Calculated properties

harmonic transition-state theory on RPBE//rev-vdW-DF2 predicts that the elementary step SiH3SiH2SiH2* + * → SiH2SiH2* + SiH3* on tetragonal MoSi2(112) with Si termination has a log10 kf(200 °C) in s⁻¹ of 2.4, a log10 kf(300 °C) in s⁻¹ of 4.1, a log10 kf(400 °C) in s⁻¹ of 5.2 and a common logarithm of the rate constant of the back reaction in s⁻¹ per site, at 300 °C and unit coverages of -3.9. LC-ωPBE-D3(BJ)/SMD//B3LYP-D4 predicts that the aqueous cleavage of the Si-N bond of Si(NH2)2F-NH2 (a cluster model of silicon nitride) by F⁻ (3 further explicit waters, etchant at 1 mol/L, associative path) (remark: this method missed its lab check) has a G(reactant complex) − G(separated reactants) at 25 °C of 38.5 kJ mol⁻¹, a Gibbs free energy change at 25 °C from the separated reactants to transition state 1 (Si-O bond-forming step) of 73.1 kJ mol⁻¹, a Gibbs free energy at 25 °C of adduct intermediate Int1 referenced to the infinitely separated reactants of 55.0 kJ mol⁻¹, a Gibbs free energy change from the isolated reactants to the second transition state (involving 2 H transfers) at 25 °C of 71.3 kJ mol⁻¹, a Gibbs free energy change from the separated reactants to the second intermediate, an adduct, at 25 °C of -6.0 kJ mol⁻¹ and a relative Gibbs energy of intermediate 3 (adduct, 25 °C, separated reactants = 0) of -0.9 kJ mol⁻¹. DFT (r2SCAN) gives Pd_Hf in monoclinic HfO2 (spin-polarized, total moment 0 μB at charge state -2 and 1 μB at charge state -3) (remark: such values missed their lab check) a structural relaxation energy of the q = -2 state from the atomic positions of the q = -3 state of 1.17 eV, a dimensionless Huang–Rhys coupling constant S for the defect relaxing in charge state -2 from its charge -3 geometry of 22, an effective vibrational quantum ħΩ at charge -2 along the generalized coordinate Q between charge states -2 and -3 of 47 meV, a structural relaxation energy of the q = -3 state from the atomic positions of the q = -2 state of 1.12 eV, a dimensionless Huang–Rhys coupling constant S for the defect relaxing in charge state -3 from its charge -2 geometry of 23 and an effective vibrational quantum ħΩ at charge -3 along the generalized coordinate Q between charge states -2 and -3 of 42 meV. r2SCAN+rVV10 + harmonic transition-state theory on rescaled rev-vdW-DF2 geometries and vibrations gives inward diffusion of O at the Ir(111) surface (1.7 O atoms/nm², from its most stable site on the surface to that up to 2.15 Å deep) a log₁₀(k/s⁻¹) at 200 °C of -20.1, a log₁₀(k/s⁻¹) at 300 °C of -14.4 and a log₁₀(k/s⁻¹) at 400 °C of -10.4. rev-vdW-DF2//r2SCAN+rVV10 predicts that the reaction O-H* + (O)2Si(SiCl3)Cl* → (O)3Si(SiCl3)* + HCl (later ligand exchange; following O-H* + Si2Cl6 → O-Si(SiCl3)Cl2* + HCl and then O-H* + O-Si(SiCl3)Cl2* → (O)2Si(SiCl3)Cl* + HCl; the grafted Si is bonded to two O of the surface; SiCl3 = trichlorosilyl) on amorphous SiO2 with 4.1×10¹⁴ OH/cm² (A = 1.45 nm² per surface cell) (remark: not checked against measurements; may be largely strain; one patch of a glass that a learned potential made) has a reaction energy to the separated products of 2.01 eV, a ΔEr to the adsorbed product state, prior to desorption of 1.79 eV and an energy needed to release the adsorbed product into the gas phase of 0.21 eV. r2SCAN+rVV10 predicts that polar orthorhombic ZrO2 with Ge substituting for 6.25% of the cations ((001) growth plane, +2% biaxial strain, disorder represented by a single quasi-random Zr30Ge2O64 supercell) has a cell volume per cation of 34.81 Å³, a mean anion polar displacement (fluorite reference) of 0.202 angstrom and a (σxx + σyy)/2 with z along the plane normal, tensile positive of 6.9 GPa. PBEsol ΔSCF on r2SCAN+rVV10 geometries gives an O atom (in C4H10O3P; bonded to P, and to Zr of the surface) of reacted BuPO3H2 (split into C4H10O3P (on Zr) and H (on O)) on hydroxylated (-111) face of monoclinic-phase ZrO2 bearing 4.5 bridging OH groups per square nanometer (coverage 0.75 × 10¹⁴ cm⁻²) (remark: its lab check passed, but had no case like this; other products may be lower) an EB(O 1s) (adsorbate-free surface E_vac = 0, calibrated to one experimental line) of 536.04 eV and a XPS chemical shift of O 1s from the substrate component of 1.21 eV. scalar-relativistic Hartree-Fock predicts that the copper–arsenic neutral-atom pair in isolation (lowest state found, impact parameter b = 0, vs. Ecm) (remark: not checked against measurements) has a minimum internuclear distance at a collision energy of 1 eV of 1.918 angstrom, a minimum internuclear distance at a collision energy of 3 eV of 1.751 angstrom, a minimum internuclear distance at a collision energy of 10 eV of 1.503 angstrom, a minimum internuclear distance at a collision energy of 30 eV of 1.256 angstrom, a minimum internuclear distance at a collision energy of 100 eV of 1.000 angstrom and a minimum internuclear distance at a collision energy of 300 eV of 0.793 angstrom. HSE06 on r2SCAN geometries predicts that an O atom (bonded to 3 In and 1 Ga; 3.30 Å from the defect) at an O vacancy (charge 0; the missing O was bonded to 2 Ga and 1 Zn; nearest metals Zn at 1.5 Å, Ga at 1.5 Å, Ga at 2.6 Å, In at 3.3 Å and In at 3.8 Å) in low-density non-crystalline InGaZnO4 (mass density 5.24 g/cm³) (remark: such values missed their lab check; a learned potential made the glass; includes a lasting rearrangement of the glass) has a nuclear quadrupole coupling constant C_Q of ¹⁷O of 1.37 MHz. r2SCAN+rVV10 on rescaled PBEsol geometries predicts that the ledge along [1-10] on the (110)-oriented surface of RuAl (#221) (unreconstructed monolayer-high step on vicinal (4 4 -1) with 11.9 Å wide terraces, second most favorable edge termination in PBEsol at the midpoint of the chemical potential range, 7-fold Ru as its least coordinated atom, Al-deficient by 0.5 atoms per step repeat compared with bulk plus terraces) (remark: run without spin, though a magnetic state lies lower; rough, as it depends on the slab's thickness; such dipoles came out smaller than the few measured ones) has a step dipole moment per repeat unit (positive when it reduces the work function) of -0.016 D. detailed balance with unit sticking on optB88-vdW//rev-vdW-DF2 predicts that Mo(PhEt)2 adsorbed on Mo(321) (PhEt: ethylbenzene) (remark: the same calculation in rev-vdW-DF2 missed its lab check on binding energies) has a log10 of the desorption rate constant in s⁻¹ at 200 °C of -41.9, a log10 of the desorption rate constant in s⁻¹ at 300 °C of -31.4 and a log10 of the desorption rate constant in s⁻¹ at 400 °C of -24.2. dielectric-dependent range-separated hybrid r2SCAN predicts that vacant Zr site in free-standing monolayer 1T-ZrSe2 (remark: one charge is never the lowest in HSE06 (negative U); such values missed their lab check) has a charge-state transition level (2+/+) referenced to the VBM of 0.35 eV, a charge-state transition level (2+/+) under the CBM of 1.47 eV, a position of the +2/+1 defect transition level relative to E_vac of -6.14 eV, a charge-state transition level (+/0) referenced to the VBM of 0.06 eV, a charge-state transition level (+/0) under the CBM of 1.76 eV and a position of the +1/0 defect transition level relative to E_vac of -6.44 eV.